First-principles data

| Compound | Symmetry | Theory | Result |
|---|---|---|---|
| natroxalate (Na2C2O4) | - | DFT (r2SCAN) | theoretical density 2.39 g/cm³; energy above the lowest-energy combination of other phases 15 meV per atom; atomization energy per atom 5.24 eV/atom |
| ThCoSb | F-43m | DFT-PBE | total magnetic moment per atom 0.00 μB/atom |
| La2ZnO4 | I4/mmm | hybrid DFT (HSE06) | formation energy from the elements -2.87 eV/atom |
| ordered CsK2Sb0.5P0.5 | R-3m | r²SCAN+rVV10 | formation energy from the elements -0.47 eV/atom |
| Ta3Co2Ni4Ga3 | I4/mmm | DFT (r2SCAN) | highest magnetic moment on any atom 1.41 Bohr magnetons; magnetisation μ_0M 0.00 T; modulus of the electron spin polarization P(E_F) 0.0 %; energy of the lowest non-ferromagnetic order relative to the ferromagnetic state -15 meV per magnetic atom |
| CsHBrCl | Ima2 | hybrid DFT (HSE06) | calculated bandgap 5.86 eV |
| Tl(PF6)Ar2 | P4/mbm | hybrid DFT (HSE06) | calculated lowest direct bandgap 7.30 eV |
| NaAcO2 | I4_1/amd | DD-r²SCANH with spin-orbit coupling | calculated bandgap 4.51 eV |
| Be5Co3O8 | C2 | r²SCAN+U | total magnetic moment per atom 0.00 μB/atom |
| LaCoZn2 | Cmcm | DFT-PBE | total magnetic moment per atom 0.00 μB/atom |
| C5H6S2Cl2 | P2_1/m | r²SCAN+D4 | calculated lowest direct bandgap 2.42 eV |
| RbScSe2 | R-3m | r²SCANh | volume per atom 27.5 Å³ per atom |